Simulation summary

At the HSE06 level, GdBi<sub>3</sub>O<sub>4</sub>Cl<sub>4</sub> in Pmm2, #25 shows a calculated direct gap E<sub>g</sub>^dir of 3.80 eV and a calculated E<sub>g</sub> (with SOC) of 3.36 eV.
According to r2SCAN+rVV10, C<sub>12</sub>H<sub>14</sub>N<sub>4</sub>O<sub>3</sub> in P-1, #2 has a hydrostatic pressure coefficient of the energy gap of -137 meV/GPa, a calculated ∂E<sub>g</sub>/∂(ln V) of 1.66 eV, a calculated logarithmic volume derivative of the minimum direct bandgap of 1.68 eV and an inverse volume compressibility of 12.2 GPa.
At the r2SCAN level, Ni<sub>8</sub>Pt<sub>6</sub>Ga in P-1, #2 shows a spontaneous magnetization of 0.47 T and a degree of spin polarisation at the Fermi energy of -61 %.
At the r2SCAN level, TiBe<sub>12</sub> in I4/mmm, #139 shows a bulk resistivity times mean free path along the axis where the product is largest of 16.8 ×10⁻¹⁶ Ω m².
According to r2SCAN+rVV10, Ba2Al2Sb3 in C2/m has an enthalpy of formation of -0.8 eV per atom.
According to r2SCAN+rVV10, Cu<sub>2</sub>GaTe<sub>3</sub> in Cc, #9 has a plasma frequency ω<sub>p</sub> of 3.02 eV, a v<sub>F</sub>,rms of 4.80 ×10⁵ m/s, a ρλ of 27.9 ×10⁻¹⁶ Ω m², a minimum plasma frequency of 2.69 eV, a largest principal plasma frequency of 3.40 eV and a best-axis ρλ of 22.1 ×10⁻¹⁶ Ω m².
At the r2SCAN level, Ca<sub>2</sub>AgAuP<sub>2</sub> in P-6m2, #187 shows a volume-normalised absorption cross-section of a small spherical particle in water over 400–700 nm of 9.1 μm²/μm³ and a volume-normalised absorption cross-section of a small spherical particle in water over 700–1350 nm of 1.7 μm²/μm³.
According to r2SCAN, BaPd<sub>4</sub>Si<sub>2</sub> in P4<sub>2</sub>/mnm, #136 has a Ba-site V<sub>zz</sub> of 9.31 ×10²¹ V/m², an asymmetry parameter of the electric field gradient at Ba of 0.74, an unsigned quadrupole coupling constant (QCC) of Ba of 53.1 MHz, a highest pure quadrupole resonance frequency of barium of 28.9 MHz, a Pd-site V<sub>zz</sub> of -4.03 ×10²¹ V/m² and an asymmetry parameter of the electric field gradient at Pd of 0.67.
According to r2SCAN+rVV10, C<sub>10</sub>H<sub>9</sub>NO<sub>5</sub>S in P-1, #2 has a hydrostatic pressure coefficient of the energy gap of -87.9 meV/GPa, a calculated ∂E<sub>g</sub>/∂(ln V) of 0.96 eV, a calculated logarithmic volume derivative of the minimum direct bandgap of 0.71 eV and an inverse volume compressibility of 10.9 GPa.
At the r2SCAN+U level, NaFeIn<sub>2</sub>F<sub>6</sub> in Fm-3m, #225 shows a minimum Fe–F interatomic distance of 1.95 Å, a minimum Na–F interatomic distance of 2.28 Å and a minimum In–F interatomic distance of 2.99 Å.
According to r2SCAN+rVV10, Rb<sub>2</sub>NaBi in P6<sub>3</sub>/mmc, #194 has an unsigned quadrupole coupling constant (QCC) of Na of 4.11 MHz, a highest pure quadrupole resonance frequency of sodium of 2.06 MHz, a Bi-site V<sub>zz</sub> of -1.65 ×10²¹ V/m², an asymmetry parameter of the electric field gradient at Bi of 0.00, an unsigned quadrupole coupling constant (QCC) of Bi of 16.9 MHz and a highest pure quadrupole resonance frequency of bismuth of 2.81 MHz.
According to r2SCAN, Mg<sub>2</sub>RhGe in P6<sub>3</sub>/mmc, #194 (remark: metallic, and in good metals electrons carry most of the heat) has a bulk-to-shear modulus ratio of 1.69, a longitudinal elastic wave velocity (v<sub>l</sub>) of 5.66 km s⁻¹, a S-wave velocity V<sub>S</sub> of 3.26 km s⁻¹, a mean sound velocity v<sub>m</sub> of 3.62 km s⁻¹, a Debye temp. of 416 K and an amorphous limit of the lattice thermal conductivity of 1.0 W/(m·K).